First-principles data

MgZnPb2Br8 [C2/m], -4.5% uniaxial strain along [010], other dimensions held
functional: HSE06+D3(BJ)
remark: without LO-TO splitting
highest-frequency Γ mode without LO–TO splitting: 256 1/cm

trigonal SbO [P-3m1]
functional: rVV10
remark: without LO-TO splitting
highest-frequency Γ mode without LO–TO splitting: 346 1/cm